First-principles data

| formula | space group | system | theory | remark | result |
|---|---|---|---|---|---|
| low-density amorphous InGaZnO4 (5.24 g/cm³) | - | O atom (bonded to 2 In and 2 Zn; 3.98 Å from the defect) at an O vacancy with one H 3.1 Å away (charge -1; as H on metal; the missing O was bonded to 1 In, 2 Ga and 1 Zn; the metals nearest to the vacant site are Zn at 1.6 Å, In at 2.0 Å, Ga at 2.3 Å, In at 3.2 Å and Ga at 3.4 Å) | LAK on r2SCAN geometries | such values missed their lab check; a learned potential made the glass; it may ionize in a larger cell; metals trap two of the electrons, and in HSE06 such forms are almost never as stable as charge +1 | ¹⁷O quadrupole coupling C_Q (eQV_zz/h) 3.05 MHz |
| β-silicon nitride | P6_3/m, no. 176 | Ti_Si-C_Si complex, net spin 1 μB at charge +1 and 0 μB at charge 0, in a metastable form at charge +1 | HISS | such barriers missed their lab check, and real ones can be far lower | hole capture barrier E_b (classical, CCD, initial charge state q = 0) 0.04 eV; activation barrier for capture of a hole at charge 0, Marcus model 0.05 eV |
| amorphous SiO2 film surface carrying 4.1 fluorine atoms per nm² | - | ligand transfer F* + Si(CH3)3(NMe2) → NMe2* + SiF(CH3)3, which hands NMe2 to a top Si atom (originally bonded to 3 O and 1 F), 1.45 nm² cell | r2SCAN+rVV10 | this method missed its lab check on barriers; a higher saddle may lie on the way; one patch of a glass that a learned potential made; the surface is metastable, as it has a lower form | barrier height measured from the adsorbed state 1.08 eV; relative energy of the transition state, with the separated reactants as zero 0.53 eV; reverse barrier height referenced to the adsorbed products 1.09 eV; effective barrier including desorption, defined as the largest rise from any state to a later state 1.08 eV |
| hydroxylated α-Al2O3(0001) slab carrying 15.3 bridging OH groups per square nanometer of surface | - | C atom (in a molecule with no bond to the surface; bonded to 3 H and C; one of 6 alike) of intact adsorbed W(NtBu)2(NMe2)2, coverage 0.73 per nm² | PBEsol ΔSCF on r2SCAN+rVV10 geometries | its lab check passed, but had no case like this | BE(C 1s) relative to E_vac of the surface prior to adsorption (single-line experimental calibration) 289.09 eV |